Computed values

We ran B3LYP-D4/C-PCM on the second transition state in the aqueous cleavage of the Si-N bond of Si(OH)3-N(SiH3)2 (a cluster model of silicon nitride) by H2O2 (keeping its O-O bond) (3 further explicit waters, etchant at 1 mol/L, associative path; at this point: H transfer) and found that its Si-N distance (bond to the leaving group) is 1.904 Å and its magnitude of the imaginary frequency is 727 cm-1. When the (F_N + Fe_Ga) complex in gallium nitride (charge state +1, S = 2, approximately Cs symmetry) is calculated with HSE06, the net spin on all the F atoms is 0.00 electrons, the net spin on all the Fe atoms is 3.64 electrons, the net spin on all the Ga atoms is 0.06 electrons and the net spin on all the N atoms is 0.30 electrons. When one chlorine atom introduced into the amorphous W64B20N16 structure (avg. over cells, w/o ZPE) is calculated with r2SCAN (remark: not checked against measurements; a most stable site has a host atom moved to another place, and a lower one may have been missed; a learned potential made the glass), the solution energy at the most stable site (per atom, from Cl2 gas) is 0.84 eV. We ran r²SCAN on HSE06 geometries on the (N_O + Sc_Hf) complex in monoclinic hafnium oxide (charge -1, spin 1/2, on the O site with 4 Hf at a mean 2.20 Å, about C1 symmetry, nucleus: O with 4 Hf at 2.12 to 2.29 Å, 2.61 Å from the atom with the most spin) (remark: this charge is never the stable one) and found that its net spin on the atom (in its Voronoi cell) is 0.027 electrons.